| crystal | space group | case | theory | remark | result |
|---|---|---|---|---|---|
| Ag2ScGaS4 | I-42m | - | GGA-PBEsol | - | effective mass of electrons 0.88 m₀ |
| AlGa$_3$N$_3$Sb | No. 6 | - | optPBE-vdW | - | DOS near E$_F$ (about ±0.2 eV) 0.180 states/eV per atom |
| SnBaCl$_4$ | No. 123 | - | GGA-PBEsol | - | minimum optical phonon frequency ω$_{min}$ at the Γ point (imaginary modes negative) -46.19 cm⁻¹; orientationally averaged electronic relative permittivity ε$_r$,∞ 4.097; polarization-averaged long-wavelength refractive index 2.024; double refraction (n$_e$ − n$_o$) -0.059 |
| Pb4S3Te | C2/m | - | LDA (VWN) | - | calculated direct band gap 0.435 eV |
| PbNa$_2$I$_4$ | No. 74 | - | HSE | - | effective mass of electrons 0.21 m₀ |
| TlAuPd$_2$ | No. 221 | - | r²SCAN | - | crystal density 14.62 g/cm3; mean nearest-neighbour distance 2.817 Å; a-axis length 6.534 Å |
| Ti$_3$HfSe$_8$ | No. 12 | - | GFN1-xTB (tight binding) | doubtful: it relaxed to a cell whose proportions differ from the given one's by over 8%; without LO-TO splitting | highest-frequency Γ mode without LO–TO splitting 244 cm⁻¹ |
| GaIn$_2$Zr$_3$ | No. 123 | -2.25% strain applied along the [100] axis | GAM | - | atomic volume 21.0 A^3/atom |